With LDA, we obtain for Nb4SiGe3Se4 [I-42m] (remark: doubtful: it includes the strain energy of another functional's geometry) an excess enthalpy over a mechanical mixture of P4/nmm NbSiSe and P4/nmm NbGeSe of 13.38 meV per atom.

Calculations on Nb4Si3GeSe4 [I-42m] with LDA (remark: doubtful: it includes the strain energy of another functional's geometry) yield an excess enthalpy over a mechanical mixture of P4/nmm NbSiSe and P4/nmm NbGeSe of 5.046 meV per atom.